Computed values

With r²SCAN, we obtain for BaAl2ZrO6 [I4/mmm] a volume of 10.6 Å³ per atom.
With r²SCAN+rVV10, we obtain for MoMn3As3 [C2/m] a volume of 16.1 Å³ per atom.
Calculations on Ta6Mo12Ga5AlB24 [P-62m] with r²SCAN yield a volume of 10.7 Å³ per atom.
Calculations on CuNbO4 [I4/mcm] with r²SCAN yield a volume of 9.6 Å³ per atom.